Simulation summary

Task: estimate the r²SCAN result for the As-F complex (substitutional As and off-center substitutional F on two Si sites) in orthorhombic nickel monosilicide in Pnma, no. 62 (MnP prototype, 96 atoms in the defect-free supercell).
Answer: pair separation r(As–F) for the most stable structure identified 3.00 angstrom